- amorphous SiO2 of ordinary density, built by bond switching, reaction Si-O + HBr → Si-Br + H-O of one molecule with one Si-O bond, at one 1.6 Å bond picked as typical, with the attacked Si bonded to 4 O, and the leaving O to 2 Si at an angle of 147° to the bond, with the molecule beside it, before it reacts: r2SCAN+rVV10 (remark: the glass is a bond-switching model) distance between the attacked Si and the leaving O 1.60 angstrom, separation between the Si under attack and the incoming molecule's Br 4.03 angstrom, Br(molecule)–H(transferred) distance 1.44 angstrom, distance of the transferred hydrogen atom from the leaving oxygen atom 4.18 angstrom
- amorphous Al2SiO5, reaction Si-O + H2 → Si-H + H-O of one molecule with one Si-O bond, at one 1.57 Å bond picked for a low transition state, with the attacked Si bonded to 4 O, and the leaving O to 1 Si and 1 Al at an angle of 121° to the bond, in the product: r2SCAN+rVV10 (remark: a learned potential made the glass; the attacked bond doesn't fully break) distance between the attacked Si and the leaving O 1.82 angstrom, Si(attacked)–H(attacking, from the molecule) distance 1.55 angstrom, d(H_attacking–H_transferred) 2.46 angstrom, distance of the transferred hydrogen atom from the leaving oxygen atom 0.98 angstrom
- amorphous phase of Hf2Si2O5N2, reaction Si-O + NH3 → Si-NH2 + H-O of one molecule with one Si-O bond, at one 1.59 Å bond picked for a low transition state, with the attacked Si bonded to 3 O and 1 N, and the leaving O to 1 Si and 1 Hf at an angle of 132° to the bond, at the transition state: r2SCAN+rVV10 (remark: a learned potential made the glass; other bonds change too; the highest of 3 saddles) distance between the attacked Si and the leaving O 2.35 angstrom, separation between the Si under attack and the incoming molecule's N 1.85 angstrom, N(molecule)–H(transferred) distance 2.55 angstrom, distance of the transferred hydrogen atom from the leaving oxygen atom 0.97 angstrom
- amorphous Si42C10O64 cell representing H-free SiOC with 9 at.% C, reaction Si-O + CH3OH → Si-OCH3 + H-O of one molecule with one Si-O bond, at one 1.67 Å bond picked for a low transition state, with the attacked Si bonded to 4 O, and the leaving O to 2 Si at an angle of 158° to the bond, in the product: r2SCAN+rVV10 (remark: the glass is a bond-switching model) distance between the attacked Si and the leaving O 2.85 angstrom, separation between the Si under attack and the incoming molecule's O 1.65 angstrom, O(molecule)–H(transferred) distance 1.51 angstrom, distance of the transferred hydrogen atom from the leaving oxygen atom 1.00 angstrom